SnLi₂GeSe₄ [I4̄2m] by mBEEF (remark: doubtful: it relaxed to a cell whose proportions differ from the given one's by over 8%) => mean atomic volume 23.9 A^3/atom
W₅Al₂ [R3̄m] by OFR2 => mean atomic volume 15.4 A^3/atom
alpha-Ta, +1.12% shear strain between [001] and [110] by DFT (LDA) => average DOS within approximately ±0.2 eV of the Fermi level 1.308 states/eV per atom, average Fermi velocity 6.226 10⁵ m/s, E_strained − E_unstrained 0.552 meV/atom, shear component of the stress tensor 0.919 GPa
PdIr₃Sc₂Si₄ [P4̄m2] by SevenNet-0 (machine-learned potential) => lowest ω_opt(Γ) (< 0 if imaginary) 37.05 cm⁻¹
ZnCdMg₂S₄ [P3m1], +1.2% biaxial strain in the (0001) plane by DFT (PBEsol) => mean atomic volume 22.5 A^3/atom
SnPt₂U [P6₃/mmc], +2.4% biaxial strain in the (0001) plane by BEEF-vdW => calculated VBM–CBM gap 0.00 eV; vs lab value: unstrained SnPt2U (ZrPt2Al type, P63/mmc): band gap = 0 eV (a metal, no gap)
Sn₂NiPd₄Co [Amm2] by DFT (PBEsol) => density 11.01 g/cm^3, mean nearest-neighbour distance 2.701 Å, a-axis lattice constant 4.439 Å, b-axis length 5.507 Å, unit-cell parameter c 9.634 Å, average distance from the Co site to its 12 nearest neighbors 2.742 Å
PdPt₂Fe₈Mn [Amm2], +6.75% shear strain between [001] and [010] by DFT (r2SCAN) (remark: not the ground state) => net magnetic moment μ 2.39 μ_B/atom
Cu₂LuMg [Fm3̄m] by DFT (r2SCAN) => a-axis lattice constant 6.501 Å, density 7.889 g/cm^3, mean nearest-neighbour distance 2.815 Å, shortest interatomic distance involving Cu 2.815 Å
MgV2O4 [I41/amd], at 10 GPa by BLYP => calculated VBM–CBM gap 0.00 eV
CuSrO₂ [Cmmm] by PBEsol+DMFT => maximum long-time d-shell magnetic moment in the paramagnetic phase 0.000 μB, maximum instantaneous local moment of a d shell 0.878 μB
Ta5WCo4 [P4/mmm] by DFT (PBEsol) (remark: doubtful) => average DOS within approximately ±0.2 eV of the Fermi level 1.065 states/eV per atom